DFT results

DFT (PBEsol) predicts that tetragonal AsF₅Fr₂O (I4mm) (-1.6% [110] uniaxial strain) has a volume per atom of 21.2 Å³ per atom.